Calculated properties

According to r2SCAN+rVV10 on rescaled r2SCAN geometries, a Br interstitial defect in titanium aluminide in P4/mmm (p(HBr) = p(H$_2$) = 1 bar, assuming no compound formation) (remark: not checked against measurements; run without spin, though r2SCAN would give the crystal moments) has a log₁₀ c$_{eq}$ (dissolved Br atoms per host atom, T = 100 °C) of -64.0, a log₁₀ c$_{eq}$ (dissolved Br atoms per host atom, T = 400 °C) of -38.0 and a log₁₀ c$_{eq}$ (dissolved Br atoms per host atom, T = 800 °C) of -25.8.